Calculated properties

Crystal & Case & Functional & ¹⁴N HFC principal value A$_{ii}$ (lowest in magnitude) [MHz] & Intermediate-magnitude principal value of the ¹⁴N hyperfine tensor [MHz] & Largest-magnitude principal component of the nitrogen-14 hyperfine interaction [MHz] & Part of the ¹⁴N hyperfine constant a$_{iso}$ due to core-electron spin polarization [MHz] \\
\hline
aluminium nitride (AlN) & Al-site Pd (PdAl), charge +2, spin 1/2, about Cs symmetry, nucleus: N with 3 Al at 1.90 to 1.95 Å and 1 Pd at 1.98 Å, 1.98 Å from the atom with the most spin, mean of 2 alike & HSE06 & -0.39 & -2.89 & 40.5 & -13.0 \\
gallium mononitride (GaN) & complex of Ga-site Fe and interstitial N (Fe$_{Ga}$–N$_{i}$), charge -1, spin 3/2, about Cs symmetry, nucleus: N with 1 N at 1.39 Å, 2 Ga at 1.86 to 2.03 Å and 1 Fe at 1.91 Å, part of the defect, 1.91 Å from the atom with the most spin, mean of 2 alike & HSE06 & 3.06 & 3.40 & -5.77 & 2.84 \\